Computed values

According to r2SCAN+rVV10, a surface Mo atom (bonded to 10 Mo, and to N, C and Co of the adsorbate; 0.2 Å above the adsorbate-free surface's top heavy atom; one of 2 alike) beside intact adsorbed Co(CO)3(NO) on clean (110) surface of molybdenum (surface concentration Γ = 0.89 nm⁻²) has a shortest Mo–Mo bond length of 2.70 Å, a largest bond length d(Mo–Mo) of 3.24 Å, a bond length between surface Mo and adsorbate N of 2.18 Å, a bond length between surface Mo and adsorbate C of 2.28 Å and a bond length between surface Mo and adsorbate Co of 2.62 Å.